Calculated properties

| Compound | Case | Method | Remark | Result |
|---|---|---|---|---|
| gas-phase ligand exchange Zr(N(CH3)2)4 + BH3 → ZrH(N(CH3)2)3 + BH2N(CH3)2 | - | PW6B95-D3(BJ)//ωB97X-D3(BJ) | not checked against measurements | ΔH_rxn at 298 K -78.8 kJ mol⁻¹ |
| gas-phase reaction Pt(CH3)2(CO)2 + HCOOH → Pt(HCOO)(CH3)(CO)2 + CH4 | - | r²SCAN-D4//ωB97X-D3(BJ) | the same calculation in ωB97M-V missed its lab check on transition metals' reaction enthalpies | ΔH_rxn at 298 K -74.3 kJ mol⁻¹ |
| gas-phase oxidative addition Ru(cod)(CO)2 + HCl → RuH(cod)Cl(CO)2 | cod: 1,5-cyclooctadiene | PBE0-D3(BJ)//ωB97X-D3(BJ) | the same calculation in ωB97M-V missed its lab check on transition metals' reaction enthalpies | ΔH_rxn at 298 K -129.7 kJ mol⁻¹ |
| the gas-phase insertion TaCl5 + GeH2 → Ta(GeH2Cl)Cl4 | - | r²SCAN-D4//ωB97X-D3(BJ) | the same calculation in ωB97M-V missed its lab check on transition metals' reaction enthalpies; the bond is only partly broken in the product | ΔH_rxn at 298 K -151.6 kJ mol⁻¹ |
| the gas-phase protolysis WH2Cp2 + CH3SH → WH(CH3S)Cp2 + H2 | - | PW6B95-D3(BJ)//ωB97X-D3(BJ) | the same calculation in ωB97M-V missed its lab check on transition metals' reaction enthalpies | ΔH_rxn at 298 K -34.3 kJ mol⁻¹ |
| the gas-phase protolysis Pt(CH3)(NH2)2Cp + NH3 → Pt(NH2)3Cp + CH4 | - | r²SCAN-D4//ωB97X-D3(BJ) | the same calculation in ωB97M-V missed its lab check on transition metals' reaction enthalpies; a ground state's spin is unsure | ΔH_rxn at 298 K 25.9 kJ mol⁻¹ |
| gas-phase abstraction Cu(P(CH3)3)Cp + Cl → Cu(P(CH2)(CH3)2)Cp + HCl | - | ωB97M-V//ωB97X-D3(BJ) | this method missed its lab check on transition metals' reaction enthalpies | ΔH_rxn at 298 K -9.6 kJ mol⁻¹; Gibbs free energy change for the reaction at 100 °C and 1 bar -23.4 kJ mol⁻¹; Gibbs free energy change for the reaction at 200 °C and 1 bar -27.3 kJ mol⁻¹; Gibbs free energy change for the reaction at 300 °C and 1 bar -31.3 kJ mol⁻¹; Gibbs free energy change for the reaction at 400 °C and 1 bar -35.3 kJ mol⁻¹ |
| gas-phase reaction of Si(CH3)3(N(CH3)2) and GeH4 yielding SiH(CH3)3 and GeH3N(CH3)2 | - | PBE0-D3(BJ)//ωB97X-D3(BJ) | not checked against measurements | ΔH_rxn at 298 K 57.2 kJ mol⁻¹ |
| formation of PtH(CH3)2I(CO) from Pt(CH3)2(CO) and HI by gas-phase oxidative addition | - | ωB97M-V//ωB97X-D3(BJ) | this method missed its lab check on transition metals' reaction enthalpies; a species has a lower, rearranged form | ΔH_rxn at 298 K -78.6 kJ mol⁻¹; Gibbs free energy change for the reaction at 100 °C and 1 bar -24.1 kJ mol⁻¹; Gibbs free energy change for the reaction at 200 °C and 1 bar -9.3 kJ mol⁻¹; Gibbs free energy change for the reaction at 300 °C and 1 bar 5.5 kJ mol⁻¹; Gibbs free energy change for the reaction at 400 °C and 1 bar 20.2 kJ mol⁻¹ |
| formation of Rh(CH2CHCH2)(SiH2Cl)Cl(CO) from Rh(CH2CHCH2)(CO) and SiH2Cl2 by gas-phase oxidative addition | - | r²SCAN-D4//ωB97X-D3(BJ) | the same calculation in ωB97M-V missed its lab check on transition metals' reaction enthalpies; an atom bridges the metal and another atom in the product | ΔH_rxn at 298 K -118.0 kJ mol⁻¹ |
| gas-phase ligand exchange PtH2(MeCp)(CH3) + SiH4 → PtH3(MeCp) + SiH3CH3 | - | r²SCAN-D4//ωB97X-D3(BJ) | not checked against measurements | ΔH_rxn at 298 K -63.7 kJ mol⁻¹ |
| the gas-phase silylation Rh(hfac)(CO)2 + SiHCl3 → Rh(SiCl3)(CO)2 + Hhfac | Hhfac: hexafluoroacetylacetone (enol), hfac: hexafluoroacetylacetonate | PBE0-D3(BJ)//ωB97X-D3(BJ) | not checked against measurements; an atom bridges the metal and another atom in the product | ΔH_rxn at 298 K 83.9 kJ mol⁻¹ |
| gas-phase ligand-exchange reaction Pt(CH3)2F4 + Al(CH3)3 → Pt(CH3)3F3 + Al(CH3)2F | - | PBE0-D3(BJ)//ωB97X-D3(BJ) | not checked against measurements; a species has a lower, rearranged form | ΔH_rxn at 298 K -222.9 kJ mol⁻¹ |
| the gas-phase ligand exchange WH2Cp2 + TiCl4 → WHCp2Cl + TiHCl3 | - | PBE0-D3(BJ)//ωB97X-D3(BJ) | not checked against measurements | ΔH_rxn at 298 K 109.8 kJ mol⁻¹ |
| the gas-phase abstraction Ta(CH3O)5 + OH → Ta(CH3O)4(HCHO) + H2O | - | PW6B95-D3(BJ)//ωB97X-D3(BJ) | the same calculation in ωB97M-V missed its lab check on transition metals' reaction enthalpies | ΔH_rxn at 298 K -102.0 kJ mol⁻¹ |
| gas-phase oxidative addition Ir(acac)(cod) + N2H4 → Ir(acac)(NH2)2(cod) | acac: acetylacetonate, cod: 1,5-cyclooctadiene | PBE0-D3(BJ)//ωB97X-D3(BJ) | the same calculation in ωB97M-V missed its lab check on transition metals' reaction enthalpies | ΔH_rxn at 298 K -21.7 kJ mol⁻¹ |
| the gas-phase protolysis SiClI(CH3)2 + HI → SiClI2CH3 + CH4 | - | r²SCAN-D4//ωB97X-D3(BJ) | - | ΔH_rxn at 298 K -68.3 kJ mol⁻¹ |
| the gas-phase abstraction Ti(CH3)2Cp2 + NH2 → Ti(CH2)(CH3)Cp2 + NH3 | - | PBE0-D3(BJ)//ωB97X-D3(BJ) | the same calculation in ωB97M-V missed its lab check on transition metals' reaction enthalpies | ΔH_rxn at 298 K -44.7 kJ mol⁻¹ |
| gas-phase ligand-exchange reaction TaHBr4 + SiH4 → TaH2Br3 + SiH3Br | - | PBE0-D3(BJ)//ωB97X-D3(BJ) | not checked against measurements | ΔH_rxn at 298 K 59.9 kJ mol⁻¹ |
| the gas-phase ligand exchange Cu(dmap)2 + SiH2I2 → Cu(dmap)I + SiH2IOCH(CH2N(CH3)2)(CH3) | dmap: 1-dimethylamino-2-propoxide | PW6B95-D3(BJ)//ωB97X-D3(BJ) | not checked against measurements | ΔH_rxn at 298 K -73.4 kJ mol⁻¹ |
| gas-phase reaction W(NH2)F5 + NH3 → W(NH2)2F4 + HF | - | CCSD(T)//ωB97X-D3(BJ) | the same calculation in ωB97M-V missed its lab check on transition metals' reaction enthalpies | ΔH_rxn at 298 K 29.3 kJ mol⁻¹ |
| the gas-phase protolysis MoI4 + H2O2 → Mo(OOH)I3 + HI | - | ωB97M-V//ωB97X-D3(BJ) | this method missed its lab check on transition metals' reaction enthalpies | ΔH_rxn at 298 K 0.2 kJ mol⁻¹; Gibbs free energy change for the reaction at 100 °C and 1 bar -1.1 kJ mol⁻¹; Gibbs free energy change for the reaction at 200 °C and 1 bar -2.2 kJ mol⁻¹; Gibbs free energy change for the reaction at 300 °C and 1 bar -3.4 kJ mol⁻¹; Gibbs free energy change for the reaction at 400 °C and 1 bar -4.9 kJ mol⁻¹ |
| ligand exchange Hf(N(CH3)2)4 + SiH(CH3)3 → HfH(N(CH3)2)3 + Si(CH3)3(N(CH3)2) in the gas phase | - | r²SCAN-D4//ωB97X-D3(BJ) | not checked against measurements | ΔH_rxn at 298 K 40.6 kJ mol⁻¹ |
| gas-phase reaction Mo(CH3O)Cl3 + CH3OH → Mo(CH3O)2Cl2 + HCl | - | CCSD(T)//ωB97X-D3(BJ) | the same calculation in ωB97M-V missed its lab check on transition metals' reaction enthalpies | ΔH_rxn at 298 K 8.6 kJ mol⁻¹ |